Calculated properties

Formula  Symmetry  Method  Remark  Energy of mixing ΔE_mix (reference states: Sc₂Mn₃Al and Sc₂Co₃Al, both in space group R3̄m) [meV per atom]
Sc₂Mn₂CoAl  No. 12  optB86b-vdW  doubtful: it includes the strain energy of another functional's geometry  15.44